Simulation summary

| formula | symmetry | system | theory | cell volume per atom [Å³ per atom] |
|---|---|---|---|---|
| Ag₃CuCl₄ | I4̄2m | (100) biaxial strain, ε = +2.4% | GFN1-xTB (tight binding) | 26 |